1. Ge₂Si [Pm], gallium-on-germanium substitution (Ga_Ge) (site 7 of 8), on 1 of 16 sublattice sites: GFN1-xTB (tight binding) calculated E_gap (HOMO-LUMO) 0.000 eV
2. MnBi₂Se₂Te₂ [R3m]: PET-OMat-S+D3(BJ) (machine-learned potential) average volume per atom 28.2 Å³/atom